First-principles data

| Compound | Symmetry | Case | Theory | Remark | Result |
|---|---|---|---|---|---|
| ScTiCo2 | P4/mmm, tetragonal | - | GGA-PBEsol | - | a 2.989 Å; lattice constant c 6.135 Å; density ρ 6.383 g/cm3; mean nearest-neighbor separation 2.571 Å |
| NaAuSe | Cmcm, orthorhombic | - | GGA-PBEsol | doubtful: it relaxed to a cell whose proportions differ from the given one's by over 8% | me* 0.33 m₀ |
| Sc5CoGa4 | P4/mmm, tetragonal | (001) biaxial strain, ε = -2% | PBEsol+SOC | - | total magnetic moment per atom 0.06 μB/atom |
| Mn5FePt2Ni8 | P-1 | -1% biaxial strain in the (001) plane | GGA-PBEsol | - | density of states within about 0.4 eV of the Fermi energy 1.211 states/eV per atom; spin polarization around the Fermi energy 13.55 %; largest local magnetic moment (spin contribution) 3.211 μB; E_strained − E_unstrained 2.116 meV/atom; ⟨σ∥⟩ (tension positive) -2.969 GPa |
| CdMnOS | P4/nmm, tetragonal | lattice fixed to that of CdCoOS | PBEsol+DMFT | - | calculated Eg 0.00 eV |
| Bi2SbS2 | C2/m, monoclinic | - | GGA-PBEsol | - | heat of formation -0.22 eV atom⁻¹ |
| InAlS3 | P63/mmc | - | DFT-LDA | doubtful: it includes the strain energy of another functional's geometry | heat of formation -0.87 eV atom⁻¹ |
| NiAg3Cu4 | P2/m | - | SevenNet-0 (machine-learned potential) | - | heat of formation 0.15 eV atom⁻¹ |